First-principles data

[RPBE//rev-vdW-DF2] reaction Ir(CH2CHCH2)3(g) → Ir(s) + 2 CH2CCH2(g) + 3/2 C2H2(g) + 2 H2(g) (remark: this method missed its lab check, putting depositions too far uphill): reaction energy without zero-point or thermal corrections = 4.74 eV, ΔrG at 200 °C, pi = 1 bar for every gas = 0.73 eV, ΔrG at 300 °C, pi = 1 bar for every gas = 0.03 eV, ΔrG at 400 °C, pi = 1 bar for every gas = -0.66 eV
[optB88-vdW//rev-vdW-DF2] reaction MoO2F2(g) + SiH(CH3)3(g) → Mo(s) + SiF2(g) + 2 CO(g) + 7/2 H2(g) + CH3(g) (remark: this method missed its lab check, putting depositions too far uphill): reaction energy without zero-point or thermal corrections = 6.59 eV, ΔrG at 200 °C, pi = 1 bar for every gas = 2.30 eV, ΔrG at 300 °C, pi = 1 bar for every gas = 1.57 eV, ΔrG at 400 °C, pi = 1 bar for every gas = 0.84 eV